{"compound": "Li5SbO4", "space_group": "P21/m, No. 11", "method": "r²SCAN", "r2SCAN band gap without spin-orbit coupling [eV]": 3.35}